First-principles data

According to MACE-MPA-0 (machine-learned potential), zinc-blende SiSn has a relative total energy (P3m1 phase taken as zero) of 2.86 meV per atom.
At the PET-MAD-S 1.6+D3(BJ) (machine-learned potential) level, 4H-SiC (P6_3mc, no. 186) (initial structure: P63mc) shows a relative total energy (P3m1 phase taken as zero) of 1.34 meV per atom.
At the rVV10 level, zinc-blende ZnS shows a relative total energy (P3m1 phase taken as zero) of -1.08 meV per atom.